Computed values

formula	space group	method	hole mass (harmonic mean over directions) [m_e]
orthorhombic ZrSrSi$_{2}$O$_{7}$	Cmcm, orthorhombic	vdW-DF-cx	3.528
monoclinic Mo$_{4}$S$_{7}$Se	Cm, monoclinic	DFT (r2SCAN)	0.759